PbBi₂TiO₆ (lead bismuth titanium oxide) in R3, rhombohedral, with the lattice vectors of PbBi₂ZrO₆; HSE06; average nearest-neighbour interatomic distance: 2.070 Å; average distance from the Ti site to its 6 nearest neighbors: 2.025 Å
α-GeTe in R3m, +1% biaxial strain in the (0001) plane, other dimensions held; r2SCAN; average nearest-neighbour interatomic distance: 2.829 Å; minimum first-shell distance around Te: 2.829 Å; longest Te bond length in the first coordination shell: 3.326 Å
LaCuSnS3 in P21/m, on the lattice of YCuSnS3; PBEsol; average nearest-neighbour interatomic distance: 2.474 Å; average distance from the La site to its 6 nearest neighbors: 2.788 Å
Sn₄STe₃ in C2/m, monoclinic, with the lattice vectors of Pb₄STe₃; r2SCAN; average nearest-neighbour interatomic distance: 3.123 Å; average distance from the Sn site to its 6 nearest neighbors: 3.200 Å